DFT results

CH$_2$CH(ads) on Ir(211) by r²SCAN+rVV10//rev-vdW-DF2 (remark: the same calculation in rev-vdW-DF2 missed its lab check) => formation energy ΔE$_f$ with respect to gaseous CH$_4$ and H$_2$ 0.76 eV
a-InGaZnO (In:Ga:Zn = 1:1:2) with one O atom replaced by N, n-type limit (E$_F$ at the CBM), chemical potentials set by ½N$_2$ and ½O$_2$, original first shell of the O site: Ga at 1.83 Å, Zn at 1.95, 1.97 and 2.05 Å by HISS (remark: a learned potential made the glass; not checked against measurements, and a related check on crystals missed; one site in one model) => formation energy in charge state +1 7.29 eV, formation energy in charge state -1 3.54 eV
chlorine interstitial (Cl_i) in a-InGaZnO$_4$ quenched at a rate of 3 K/ps, site mean, E$_F$ set to the CBM, μ = ½E(Cl$_2$) by HSE06 (remark: a learned potential made the glass; not checked against measurements) => formation energy in charge state -1 -0.51 eV
an interstitial N2 molecule in amorphous In-Ga oxide (In:Ga = 1:2), at a site beside a void where it rests at charge 0 as an N2 molecule, with N bonded to In at 2.56 Å, and N bonded to no metal, Fermi level at the conduction band minimum, against N2 gas by HISS (remark: a learned potential made the glass; not checked against measurements; without dispersion; one site in one model) => formation energy in charge state 0 1.11 eV